Within GGA-PBEsol, RuPdGe2 (space group P4/mmm, tetragonal) is found to have a density of states within about 0.2 eV of the Fermi level of 0.496 states/eV per atom, a mean Fermi velocity of 5.021 10⁵ m/s, a shear modulus (Hill average) of 42.39 GPa, a Young's modulus (Hill average) of 118.1 GPa, an elastic constant C11 of 272.7 GPa and an elastic constant C12 of 133.1 GPa. Within HSE12, molybdenum mononitride (space group P63/mmc, hexagonal) (-0.75% uniaxial strain along [0001]) is found to have a density of states within about 0.2 eV of the Fermi level of 0.250 states/eV per atom, an energy relative to the unstrained cell of 1.183 meV/atom and a uniaxial stress, positive in tension of -5.755 GPa. HfIn2Sn (space group I-4m2, tetragonal) was studied in HISS, where its density of states within about 0.2 eV of the Fermi level equals 0.290 states/eV per atom, its mean Fermi velocity equals 6.443 10⁵ m/s, its shear modulus (Hill average) equals 36.70 GPa, its Young's modulus (Hill average) equals 96.63 GPa, its elastic constant C11 equals 128.4 GPa and its elastic constant C12 equals 79.47 GPa. AuCu5Sn2 (space group Amm2, orthorhombic) was studied in r2SCAN meta-GGA (remark: doubtful), where its density of states within about 0.2 eV of the Fermi level equals 0.265 states/eV per atom. Within HSE06 hybrid DFT, Nb2W3C2N3 (space group P3m1, trigonal) is found to have a density of states within about 0.2 eV of the Fermi level of 0.156 states/eV per atom. Within MN15-L, Nb2Cr3Mo (space group R-3m) (+1% biaxial strain in the (0001) plane, other dimensions held) is found to have a density of states within about 0.2 eV of the Fermi level of 1.159 states/eV per atom. Within HISS, Pd5Ag3 (space group Cmmm, orthorhombic) (+1.6% uniaxial strain along [010], other dimensions held) is found to have a density of states within about 0.2 eV of the Fermi level of 0.383 states/eV per atom, an energy relative to the unstrained cell of 2.042 meV/atom and a uniaxial stress, positive in tension of 2.654 GPa. PbGe3Si (space group Imm2, orthorhombic) was studied in SOGGA, where its density of states within about 0.2 eV of the Fermi level equals 0.108 states/eV per atom. Within GGA-PBEsol, Sc2N (space group P63mc, hexagonal) (+3.6% biaxial strain in the (11-20) plane, other dimensions held) is found to have a density of states within about 0.2 eV of the Fermi level of 0.938 states/eV per atom, an energy relative to the unstrained cell of 29.22 meV/atom and a mean in-plane stress, positive in tension of 7.497 GPa. Ba2CoGa (space group R3m, rhombohedral) (+1% uniaxial strain along [11-20]) was studied in r²SCAN+rVV10, where its density of states within about 0.2 eV of the Fermi level equals 1.182 states/eV per atom, its energy relative to the unstrained cell equals 0.079 meV/atom and its uniaxial stress, positive in tension equals 0.099 GPa. Within DFT-LDA, MgYAg2 (space group Fm-3m, cubic) is found to have a density of states within about 0.2 eV of the Fermi level of 0.775 states/eV per atom and a mean Fermi velocity of 4.904 10⁵ m/s. Within optB86b-vdW, Nb3Ta2Mo2 (space group R-3m) (on the lattice of Nb3W2Mo2) is found to have a density of states within about 0.2 eV of the Fermi level of 0.883 states/eV per atom. Within DFT-LDA, BAl3N2As2 (space group P3m1, trigonal) is found to have a density of states within about 0.2 eV of the Fermi level of 0.299 states/eV per atom. Within MS-PBEl, Ta2Nb2CN (space group P3m1, trigonal) is found to have a density of states within about 0.2 eV of the Fermi level of 0.374 states/eV per atom. ruthenium monosilicide (space group Pnma, orthorhombic) (on the lattice of NiSi) was studied in optB88-vdW, where its density of states within about 0.2 eV of the Fermi level equals 0.691 states/eV per atom. Hf5Co3 (space group P4/mmm) was studied in PBEsol+SOC, where its density of states within about 0.2 eV of the Fermi level equals 0.912 states/eV per atom, its largest spin moment on one atom equals 0.714 μB and its largest orbital moment on one atom, in size equals 0.053 μB. Ta2WN3 (space group Amm2, orthorhombic) was studied in OFR2, where its density of states within about 0.2 eV of the Fermi level equals 0.357 states/eV per atom. Ti3VAl2C2 (space group P3m1) was studied in r²SCAN+D3(BJ)-ATM+SOC, where its density of states within about 0.2 eV of the Fermi level equals 0.404 states/eV per atom. Within GGA-PBEsol, V2RhGa (space group P4/mmm, tetragonal) is found to have a density of states within about 0.2 eV of the Fermi level of 1.064 states/eV per atom, a Drude plasma energy (mean over directions) of 5.484 eV, a Drude plasma energy (in the basal plane) of 5.856 eV, a Drude plasma energy (along c) of 4.653 eV, a resistivity times mean free path, ρλ (mean over directions) of 6.423 10⁻¹⁶ Ω m² and a resistivity times mean free path, ρλ (in the basal plane) of 5.596 10⁻¹⁶ Ω m². MnRuZn4 (space group P4/mmm, tetragonal) was studied in HSE06 hybrid DFT (remark: doubtful: the cell isn't fully relaxed), where its density of states within about 0.2 eV of the Fermi level equals 0.320 states/eV per atom, its spin polarisation near the Fermi level equals -36.97 % and its largest spin moment on one atom equals 4.316 μB. Ti3AuN (space group Pm-3m, cubic) (+3% biaxial strain in the (001) plane, other dimensions held) was studied in r²SCAN+D3(BJ)-ATM, where its density of states within about 0.2 eV of the Fermi level equals 0.626 states/eV per atom, its spin polarisation near the Fermi level equals 47.82 %, its largest spin moment on one atom equals 0.322 μB, its energy relative to the unstrained cell equals 29.88 meV/atom and its mean in-plane stress, positive in tension equals 11.22 GPa. Ti2WAl (space group P4/mmm, tetragonal) was studied in GGA-PBEsol, where its density of states within about 0.2 eV of the Fermi level equals 0.600 states/eV per atom, its mean Fermi velocity equals 3.904 10⁵ m/s, its shear modulus (Hill average) equals 79.46 GPa, its Young's modulus (Hill average) equals 203.5 GPa, its elastic constant C11 equals 254.8 GPa and its elastic constant C12 equals 117.2 GPa. Within AM05, InAl4P3N2 (space group R3m, rhombohedral) is found to have a density of states within about 0.2 eV of the Fermi level of 0.073 states/eV per atom. Within r2SCAN meta-GGA, CdTlSbTe (space group R3m) is found to have a density of states within about 0.2 eV of the Fermi level of 0.031 states/eV per atom.